DFT results

The (010) surface of GaAl2P3 (space group Imm2) (17.4 Å film) was studied in HSE06@PBE, where its ionization energy equals 6.01 eV.